Simulation summary

With r2SCAN+rVV10, we obtain for neutral antisite molybdenum on the tantalum sublattice in Ta2NbMoSe8 (space group P-6m2) (36-atom cell) a density of states N(E) averaged over approximately EF ± 0.4 eV of 0.504 states/eV per atom. With r²SCAN, we obtain for LuAuIn (space group P31m) a density of states N(E) averaged over approximately EF ± 0.4 eV of 0.296 states/eV per atom. With r²SCAN, we obtain for Ta5GaSi2 (space group Fmmm) a density of states N(E) averaged over approximately EF ± 0.4 eV of 0.254 states/eV per atom. Calculations on Sn7GeSi6C2 (space group Pm) with SG4 yield a density of states N(E) averaged over approximately EF ± 0.4 eV of 0.151 states/eV per atom. Calculations on platinum-site tin in PtTe (space group R-3m) (25% Sn) with rVV10 yield a density of states N(E) averaged over approximately EF ± 0.4 eV of 0.625 states/eV per atom. Calculations on a neutral vacancy on the antimony sublattice (site 1 of 4) in Sb8Se3 (space group C2/m) (44-atom cell) with LDA yield a density of states N(E) averaged over approximately EF ± 0.4 eV of 0.244 states/eV per atom. Calculations on GeSiC3 (space group Imm2) with HSE (remark: doubtful: the average over energy may be far from the value at the Fermi level itself, and can even change the other way) yield a density of states N(E) averaged over approximately EF ± 0.4 eV of 0.062 states/eV per atom. With GGA-PBEsol, we obtain for Sc5Si3 (space group P63/mcm) a density of states N(E) averaged over approximately EF ± 0.4 eV of 0.700 states/eV per atom.